## MgZnO2 in Pmc21, No. 26, Ag_Mg, substitution level 1/8
vdW-DF-C09 results
remark: doubtful: it includes the strain energy of another functional's geometry
ΔE_sub: 6.6 eV

## Mg2Pd3O8 in P63mc, No. 186, Cu_Pd, substitution level 1/6
MACE-MPA-0 (machine-learned potential) results
ΔE_sub: 0.2 eV

## Al4Se3S in P3m1, No. 156, Ge_Al (site 4 of 4), substitution level 1/16
r2SCAN+D3(BJ)-ATM results
remark: doubtful: it includes the strain energy of another functional's geometry
ΔE_sub: 2.0 eV

## WMoS2Te2 in P3m1, No. 156, Sc_W, substitution level 1/4
PBEsol results
remark: doubtful: it includes the strain energy of another functional's geometry
ΔE_sub: -0.9 eV